{"compound": "reaction of [In(C4H4O6)(H2O)4]⁺ with H2O in water to give [In(C4H4O6)(OH)(H2O)4] and H⁺", "system": "ligand, in any protonation state: L-tartrate", "method": "PBE0-D3(BJ)/SMD//B3LYP-D4 with 12 explicit outer waters", "remark": "the same calculation in ωB97M-V/SMD missed its lab check; the method's mean absolute error on like measurements is 2.2 log units", "pK_a at 25 °C": 0.3}
{"compound": "acid dissociation [Ba(C4H5O6)(H2O)8]⁺ ⇌ [Ba(C4H4O6)(H2O)6] + 2 H2O + H⁺ in water", "system": "ligand, in any protonation state: L-tartrate", "method": "ωB97M-V/SMD//B3LYP-D4 with 12 explicit outer waters", "remark": "this method missed its lab check; the method's mean absolute error on like measurements is 1.6 log units", "pK_a at 25 °C": 0.4, "standard Gibbs free energy of reaction at 25 °C [kJ mol⁻¹]": 2.3}
{"compound": "reaction [Ce(C4H4O6)(H2O)6]²⁺ ⇌ [Ce(C4H4O6)(OH)(H2O)4]⁺ + H2O + H⁺ in aqueous solution", "system": "ligand, in any protonation state: L-tartrate", "method": "r2SCAN-D4/SMD//B3LYP-D4 with no outer waters and a literature proton hydration energy", "remark": "the same calculation in ωB97M-V/SMD missed its lab check; the method's mean absolute error on like measurements is 4.0 log units", "pK_a at 25 °C": -1.1}
{"compound": "reaction [TiO(C3H4O4)(H2O)4]²⁺ ⇌ [TiO(C3H3O4)(H2O)3]⁺ + H2O + H⁺ in aqueous solution", "system": "ligand, in any protonation state: malonate", "method": "PBE0-D3(BJ)/SMD//B3LYP-D4 with 12 explicit outer waters", "remark": "the same calculation in ωB97M-V/SMD missed its lab check; the method's mean absolute error on like measurements is 2.2 log units", "pK_a at 25 °C": -5.6}
{"compound": "H⁺-releasing reaction of aqueous [Ag(C3H2O4)(H2O)2]⁻ to [Ag(C3H2O4)(OH)]²⁻ + H2O + H⁺", "system": "ligand, in any protonation state: malonate", "method": "DLPNO-CCSD(T)/CBS//B3LYP-D4 plus ωB97M-V/SMD solvation with no outer waters and a literature proton hydration energy", "remark": "the same calculation in ωB97M-V/SMD missed its lab check; the method's mean absolute error on like measurements is 4.4 log units", "pK_a at 25 °C": 11.3}
{"compound": "ionization equilibrium [Sc(C6H4O2)(H2O)4]⁺ ⇌ H⁺ + [Sc(C6H4O2)(OH)(H2O)3] in aqueous media", "system": "ligand, in any protonation state: catecholate", "method": "r2SCAN-D4/SMD//B3LYP-D4 with 12 explicit outer waters", "remark": "the same calculation in ωB97M-V/SMD missed its lab check; the method's mean absolute error on like measurements is 2.6 log units", "pK_a at 25 °C": 4.7}
{"compound": "the aqueous equilibrium [Ca(C4H5O6)(H2O)7]⁺ ⇌ [Ca(C4H4O6)(H2O)5] + 2 H2O + H⁺", "system": "ligand, in any protonation state: L-tartrate", "method": "ωB97M-V/SMD//B3LYP-D4 with no outer waters and a literature proton hydration energy", "remark": "this method missed its lab check; the method's mean absolute error on like measurements is 4.1 log units", "pK_a at 25 °C": -1.4, "standard Gibbs free energy of reaction at 25 °C [kJ mol⁻¹]": -8.0}
{"compound": "the aqueous equilibrium [TaO(H3SiO4)(OH)3(H2O)]⁻ ⇌ [TaO(H2SiO4)(OH)3(H2O)]²⁻ + H⁺", "system": "ligand, in any protonation state: silicate", "method": "ωB97M-V/SMD//B3LYP-D4 with no outer waters and a literature proton hydration energy", "remark": "this method missed its lab check; the method's mean absolute error on like measurements is 4.1 log units", "pK_a at 25 °C": 12.5, "standard Gibbs free energy of reaction at 25 °C [kJ mol⁻¹]": 71.1}
{"compound": "the aqueous equilibrium [Pb(C3H3O4)(H2O)3]⁺ ⇌ [Pb(C3H2O4)(H2O)3] + H⁺", "system": "ligand, in any protonation state: malonate", "method": "ωB97M-V/C-PCM//B3LYP-D4 with no outer waters and a literature proton hydration energy", "remark": "the same calculation in ωB97M-V/SMD missed its lab check", "pK_a at 25 °C": 4.6}
{"compound": "dissociation of aqueous [TaO(C2HO4)(C2O4)(H2O)2] into H⁺ and [Ta(C2O4)2(OH)2(H2O)]⁻", "system": "ligand, in any protonation state: oxalate", "method": "r2SCAN-D4/SMD//B3LYP-D4 with 12 explicit outer waters", "remark": "the same calculation in ωB97M-V/SMD missed its lab check; the method's mean absolute error on like measurements is 2.6 log units", "pK_a at 25 °C": -2.1}
{"compound": "aqueous H⁺ dissociation ([Ce(C2H5O7P2)(H2O)6] = [Ce(C2H4O7P2)(H2O)4]⁻ + 2 H2O + H⁺)", "system": "ligand, in any protonation state: 1-hydroxyethane-1,1-diphosphonate", "method": "ωB97M-V/SMD//B3LYP-D4 with no outer waters and a literature proton hydration energy", "remark": "this method missed its lab check; the method's mean absolute error on like measurements is 4.1 log units", "pK_a at 25 °C": 8.8, "standard Gibbs free energy of reaction at 25 °C [kJ mol⁻¹]": 50.5}
{"compound": "acid dissociation [TeO(HO2)2(OH)3]⁻ ⇌ [TeO2(HO2)2(OH)2]²⁻ + H⁺ in aqueous solution", "system": "ligand, in any protonation state: peroxide", "method": "PBE0-D3(BJ)/SMD//B3LYP-D4 with 12 explicit outer waters", "remark": "the same calculation in ωB97M-V/SMD missed its lab check; the method's mean absolute error on like measurements is 2.2 log units", "pK_a at 25 °C": 8.4}
{"compound": "aqueous deprotonation with ligand loss [La(SO4)(H2O)8]⁺ → [La(SO4)(OH)(H2O)6] + H2O + H⁺", "system": "ligand, in any protonation state: sulfate", "method": "ωB97M-V/C-PCM//B3LYP-D4 with no outer waters and a literature proton hydration energy", "remark": "the same calculation in ωB97M-V/SMD missed its lab check", "pK_a at 25 °C": 10.7}
{"compound": "aqueous deprotonation with ligand loss [Zn(CH2N5)(H2O)5]⁺ → [Zn(CH2N5)(OH)(H2O)3] + H2O + H⁺", "system": "ligand, in any protonation state: 5-aminotetrazolate", "method": "PBE0-D3(BJ)/SMD//B3LYP-D4 with 12 explicit outer waters", "remark": "the same calculation in ωB97M-V/SMD missed its lab check; the method's mean absolute error on like measurements is 2.2 log units", "pK_a at 25 °C": 3.8}
{"compound": "the aqueous equilibrium [Bi(C2H5O7P2)(H2O)4] + H2O ⇌ [Bi(C2H5O7P2)(OH)(H2O)4]⁻ + H⁺", "system": "ligand, in any protonation state: 1-hydroxyethane-1,1-diphosphonate", "method": "LC-ωPBE-D3(BJ)/SMD//B3LYP-D4 with no outer waters and a literature proton hydration energy", "remark": "the same calculation in ωB97M-V/SMD missed its lab check; the method's mean absolute error on like measurements is 4.1 log units", "pK_a at 25 °C": 6.6}
{"compound": "reaction [Ta(C4H3O6)(OH)3]⁻ + H2O ⇌ [Ta(C4H3O6)(OH)4]²⁻ + H⁺ in aqueous solution", "system": "ligand, in any protonation state: L-tartrate", "method": "PBE0-D3(BJ)/SMD//B3LYP-D4 with 12 explicit outer waters", "remark": "the same calculation in ωB97M-V/SMD missed its lab check; the method's mean absolute error on like measurements is 2.2 log units", "pK_a at 25 °C": 8.1}
{"compound": "aqueous-phase deprotonation [Bi(C2H8N2)(H2O)5]³⁺ → [Bi(C2H8N2)(OH)(H2O)4]²⁺ + H⁺", "system": "ligand, in any protonation state: ethylenediamine", "method": "PBE0-D3(BJ)/SMD//B3LYP-D4 with no outer waters and a literature proton hydration energy", "remark": "the same calculation in ωB97M-V/SMD missed its lab check; the method's mean absolute error on like measurements is 4.1 log units", "pK_a at 25 °C": 0.6}
{"compound": "the aqueous equilibrium [Cd(CH2N5)(H2O)5]⁺ ⇌ [Cd(CH2N5)(OH)(H2O)4] + H⁺", "system": "ligand, in any protonation state: 5-aminotetrazolate", "method": "DLPNO-CCSD(T)/CBS//B3LYP-D4 plus ωB97M-V/SMD solvation with no outer waters and a literature proton hydration energy", "remark": "the same calculation in ωB97M-V/SMD missed its lab check; the method's mean absolute error on like measurements is 4.4 log units", "pK_a at 25 °C": 10.4}
{"compound": "the aqueous equilibrium [Zr(H2PO4)(OH)(H2O)6]²⁺ ⇌ [Zr(HPO4)(OH)(H2O)4]⁺ + 2 H2O + H⁺", "system": "ligand, in any protonation state: phosphate", "method": "LC-ωPBE-D3(BJ)/SMD//B3LYP-D4 with no outer waters and a literature proton hydration energy", "remark": "the same calculation in ωB97M-V/SMD missed its lab check; the method's mean absolute error on like measurements is 4.1 log units", "pK_a at 25 °C": -5.6}
{"compound": "the aqueous equilibrium [Au(C3H3O4)(H2O)3]²⁺ ⇌ [Au(C3H3O4)(OH)(H2O)2]⁺ + H⁺", "system": "ligand, in any protonation state: malonate", "method": "ωB97M-V/C-PCM//B3LYP-D4 with no outer waters and a literature proton hydration energy", "remark": "the same calculation in ωB97M-V/SMD missed its lab check", "pK_a at 25 °C": -21.2}
{"compound": "the aqueous equilibrium [Ge(H3SiO4)2(OH)2] + 2 H2O ⇌ [Ge(H3SiO4)2(OH)3(H2O)]⁻ + H⁺", "system": "ligand, in any protonation state: silicate", "method": "PBE0-D3(BJ)/SMD//B3LYP-D4 with 12 explicit outer waters", "remark": "the same calculation in ωB97M-V/SMD missed its lab check; the method's mean absolute error on like measurements is 2.2 log units", "pK_a at 25 °C": 7.3}
{"compound": "the aqueous equilibrium [Hg(C6H5N3)(H2O)5]²⁺ ⇌ [Hg(C6H5N3)(OH)(H2O)]⁺ + 3 H2O + H⁺", "system": "ligand, in any protonation state: benzotriazole", "method": "PBE0-D3(BJ)/SMD//B3LYP-D4 with 12 explicit outer waters", "remark": "the same calculation in ωB97M-V/SMD missed its lab check; the method's mean absolute error on like measurements is 2.2 log units", "pK_a at 25 °C": 1.2}
{"compound": "the aqueous equilibrium [Ce(C2H6O7P2)(H2O)6]⁺ ⇌ [Ce(C2H5O7P2)(H2O)6] + H⁺", "system": "ligand, in any protonation state: 1-hydroxyethane-1,1-diphosphonate", "method": "LC-ωPBE-D3(BJ)/SMD//B3LYP-D4 with no outer waters and a literature proton hydration energy", "remark": "the same calculation in ωB97M-V/SMD missed its lab check; the method's mean absolute error on like measurements is 4.1 log units", "pK_a at 25 °C": 4.5}
{"compound": "aqueous equilibrium [Fe(C4H4O6)(H2O)3] + 2 H2O ⇌ [Fe(C4H4O6)(OH)(H2O)4]⁻ + H⁺", "system": "ligand, in any protonation state: L-tartrate", "method": "PBE0-D3(BJ)/SMD//B3LYP-D4 with 12 explicit outer waters", "remark": "the same calculation in ωB97M-V/SMD missed its lab check; the method's mean absolute error on like measurements is 2.2 log units", "pK_a at 25 °C": 10.2}